Calculated properties

Compound	Symmetry	Case	Method	Remark	Result
barium palladium germanide (Ba2PdGe)	No. 160	(11-20) slab, 4.5 Å thick film	vdW-DF3-opt1	-	E_vac − EF 2.86 eV
ordered Zr0.375Ti0.625N	No. 22	C_{N} (site 2 of 5), 1 of 16 replaced	LDA	doubtful: it includes the strain energy of another functional's geometry	substitution energy E_sub 2.45 eV